DFT results

Q: What does r²SCAN give for ScSe₂ (space group C2/m, #12)?
A: The strongest IR peak position is 200 cm⁻¹, the maximum IR mode intensity is 707 km/mol, the combined IR intensity of all vibrational modes is 1480 km/mol and the max. polar LO freq. is 302 cm⁻¹.

Task: estimate the r²SCAN result for Sr₆YScB₆O₁₈ (space group R-3, #148).
Answer: average self-force constant of Sr 112 N/m, average self-force constant of Y 232 N/m, average self-force constant of Sc 293 N/m, average self-force constant of B 621 N/m and average self-force constant of O 299 N/m

Q: What does r2SCAN and r2SCAN+rVV10 give for AgYTeSe (space group P2₁, #4) (remark: signs depend on the cell's orientation)?
A: The electronic part of the linear electro-optic coefficient r22 is 2.38 pm/V, the electronic part of the linear electro-optic coefficient r43 is 0.73 pm/V, the electronic part of the linear electro-optic coefficient r61 is -1.00 pm/V, the electronic part of the linear electro-optic coefficient r32 is 0.75 pm/V, the electronic part of the linear electro-optic coefficient r12 is -1.10 pm/V and the electronic part of the linear electro-optic coefficient r63 is -0.11 pm/V.

Task: estimate the r²SCAN result for BiLa₂AsO₆ (space group Cmc2₁, #36) (remark: has imaginary modes; without LO-TO splitting).
Answer: maximum zone-center phonon frequency (no LO-TO splitting) 692 cm⁻¹